{"compound": "SmCuS2", "space_group": "P21/c", "method": "r2SCAN shifted to the HSE06 gap", "remark": "4f levels left out", "calculated onset above band gap [eV]": 0.06, "onset of direct absorption at 10 per μm [eV]": 2.83, "direct absorption at 589 nm [per μm]": 0.27, "efficiency of an ideal solar cell 0.5 μm thick by direct absorption [%]": 18.6}
{"compound": "CaCrH5", "space_group": "Pnma", "method": "r2SCAN shifted to the HSE06 gap", "calculated onset above band gap [eV]": 0.63, "onset of direct absorption at 10 per μm [eV]": 2.29, "direct absorption at 589 nm [per μm]": 2.0, "efficiency of an ideal solar cell 0.5 μm thick by direct absorption [%]": 23.0}
{"compound": "Sr5Te4Se", "space_group": "I4/mmm", "method": "r2SCAN shifted to the HSE06 gap + spin-orbit coupling", "calculated onset above band gap [eV]": 0.72, "onset of direct absorption at 10 per μm [eV]": 3.35, "direct absorption at 589 nm [per μm]": 0.00, "efficiency of an ideal solar cell 0.5 μm thick by direct absorption [%]": 4.8}
{"compound": "CsRbSn2Bi2", "space_group": "P3m1", "method": "r2SCAN shifted to the HSE06 gap + spin-orbit coupling", "calculated onset above band gap [eV]": 0.11, "onset of direct absorption at 10 per μm [eV]": 1.19, "direct absorption at 589 nm [per μm]": 39, "efficiency of an ideal solar cell 0.5 μm thick by direct absorption [%]": 0.5}
{"compound": "CoMnFe(PO4)3", "space_group": "Pm", "method": "r2SCAN+U shifted to the HSE06 gap", "calculated onset above band gap [eV]": 0.22, "onset of direct absorption at 10 per μm [eV]": 3.04, "direct absorption at 589 nm [per μm]": 0.00, "efficiency of an ideal solar cell 0.5 μm thick by direct absorption [%]": 9.9}
{"compound": "Ca4CrN4", "space_group": "P-1, No. 2", "method": "r2SCAN shifted to the HSE06 gap", "calculated onset above band gap [eV]": 0.25, "onset of direct absorption at 10 per μm [eV]": 1.89, "direct absorption at 589 nm [per μm]": 26, "efficiency of an ideal solar cell 0.5 μm thick by direct absorption [%]": 23.8}
{"compound": "Ca3Ce2TiAs6", "space_group": "C2/m, No. 12", "method": "r2SCAN shifted to the HSE06 gap", "calculated onset above band gap [eV]": 0.64, "onset of direct absorption at 10 per μm [eV]": 1.30, "direct absorption at 589 nm [per μm]": 58, "efficiency of an ideal solar cell 0.5 μm thick by direct absorption [%]": 9.9}
{"compound": "KPuBr6", "space_group": "R-3, No. 148", "method": "r2SCAN+rVV10 shifted to the HSE06 gap", "calculated onset above band gap [eV]": 0.15, "onset of direct absorption at 10 per μm [eV]": 1.78, "direct absorption at 589 nm [per μm]": 13, "efficiency of an ideal solar cell 0.5 μm thick by direct absorption [%]": 27.0}
{"compound": "Tl2Sc2USe6", "space_group": "C2/m", "method": "r2SCAN+rVV10 shifted to the HSE06 gap", "calculated onset above band gap [eV]": 0.58, "onset of direct absorption at 10 per μm [eV]": 3.40, "direct absorption at 589 nm [per μm]": 0.00, "efficiency of an ideal solar cell 0.5 μm thick by direct absorption [%]": 10.3}
{"compound": "CaCu2F12", "space_group": "P-4m2, No. 115", "method": "r2SCAN+rVV10 shifted to the HSE06 gap", "calculated onset above band gap [eV]": 0.30, "onset of direct absorption at 10 per μm [eV]": 2.69, "direct absorption at 589 nm [per μm]": 0.00, "efficiency of an ideal solar cell 0.5 μm thick by direct absorption [%]": 13.3}
{"compound": "TlScSe2", "space_group": "R-3m, No. 166", "method": "r2SCAN+rVV10 shifted to the HSE06 gap", "calculated onset above band gap [eV]": 1.47, "onset of direct absorption at 10 per μm [eV]": 2.93, "direct absorption at 589 nm [per μm]": 0.059, "efficiency of an ideal solar cell 0.5 μm thick by direct absorption [%]": 4.5}
{"compound": "Rb2ThSnTe4", "space_group": "P2/m, No. 10", "method": "r2SCAN+rVV10 shifted to the HSE06 gap", "calculated onset above band gap [eV]": 0.74, "onset of direct absorption at 10 per μm [eV]": 2.34, "direct absorption at 589 nm [per μm]": 0.94, "efficiency of an ideal solar cell 0.5 μm thick by direct absorption [%]": 13.7}
{"compound": "C12H6O2S2", "space_group": "P21/c", "method": "r2SCAN+rVV10 shifted to the HSE06 gap", "calculated onset above band gap [eV]": 0.05, "onset of direct absorption at 10 per μm [eV]": 2.61, "direct absorption at 589 nm [per μm]": 0.00, "efficiency of an ideal solar cell 0.5 μm thick by direct absorption [%]": 10.3}
{"compound": "TmAc3P2N6", "space_group": "P-3m1, No. 164", "method": "r2SCAN shifted to the HSE06 gap", "remark": "4f levels left out", "calculated onset above band gap [eV]": 0.31, "onset of direct absorption at 10 per μm [eV]": 2.93, "direct absorption at 589 nm [per μm]": 0.00, "efficiency of an ideal solar cell 0.5 μm thick by direct absorption [%]": 14.1}
{"compound": "Au(O2)Cl", "space_group": "C2/c, No. 15", "method": "r2SCAN+rVV10 shifted to the HSE06 gap", "calculated onset above band gap [eV]": 0.19, "onset of direct absorption at 10 per μm [eV]": 2.21, "direct absorption at 589 nm [per μm]": 6.5, "efficiency of an ideal solar cell 0.5 μm thick by direct absorption [%]": 24.5}
{"compound": "Ca2NiAsO6", "space_group": "P2_1/m, No. 11", "method": "r2SCAN+U shifted to the HSE06 gap", "calculated onset above band gap [eV]": 0.08, "onset of direct absorption at 10 per μm [eV]": 1.32, "direct absorption at 589 nm [per μm]": 23, "efficiency of an ideal solar cell 0.5 μm thick by direct absorption [%]": 30.1}